Calculated properties

In₃P₂As (Pmm2) was studied in DFT-r2SCAN, where its CBM effective mass equals 0.05 m₀.
TiZrBa₂O₆ (Amm2) (+0.5% uniaxial deformation along [100]) was studied in LDA+U, where its CBM effective mass equals 0.68 m₀.